Computed values

1. IrFeCaC2 [Cm]: r²SCAN atomic volume 13.5 Å3/atom
2. C10H10N8O6S [C2/c]: HSE06 computed electronic band gap 4.27 eV